- Li₃Cl₂At [Imm2, #44]: OFR2 theoretical band gap 3.62 eV
- V₂PdN [R3m, #160]: GGA-PBEsol (remark: without LO-TO splitting) highest zone-center phonon frequency 657 cm-1
- SrCa2Al [P4/mmm]: r²SCAN+rVV10 volume 36.6 Å³/atom
- PdAgO₂ [Pmmm, #47]: HSE density of states within about 0.2 eV of the Fermi level 0.212 states/eV per atom, mean Fermi velocity 4.933 10⁵ m/s
- KSr₂NSe [P4/mmm, #123]: GGA-PBEsol lowest optical phonon at the zone centre (negative if imaginary) -56.53 cm⁻¹, reflectance at 589 nm 19.26 %, refractive index at 589 nm 2.440, extinction coefficient at 589 nm 0.505, refractive index at 193 nm 1.237, extinction coefficient at 193 nm 1.242
- MgBePH [P3m1, #156]: TASK hole mass (harmonic mean over directions) 0.527 m_e
- Fe7Al2 [P-3m1], +2.4% biaxial strain in the (0001) plane: r²SCAN density of states within about 0.2 eV of the Fermi level 0.493 states/eV per atom, spin polarisation near the Fermi level -38.96 %, largest spin moment on one atom 2.728 μB, energy relative to the unstrained cell 15.53 meV/atom, mean in-plane stress, positive in tension 8.277 GPa
- Be₂ZnSe₃ [Cc, #9], biaxially strained by +3.6% in the (001) plane: r²SCAN lowest optical phonon at the zone centre (negative if imaginary) 78.01 cm⁻¹, mean electronic relative permittivity 5.850, long-wavelength refractive index (mean over directions) 2.419
- Cs₄Br₂IClF₄ [Amm2, #38]: HSE theoretical band gap 3.83 eV
- Sc2Zr2Ag [I4/mmm]: LDA theoretical band gap 0.00 eV
- LiVOsSi [F-43m]: r²SCAN theoretical smallest direct gap 1.127 eV
- PtAu [P4/mmm], 3 + 3 superlattice: HSE theoretical band gap 0.00 eV; vs experimental value: Au0.5Pt0.5 (alloy): band gap 0 eV (metallic, no gap)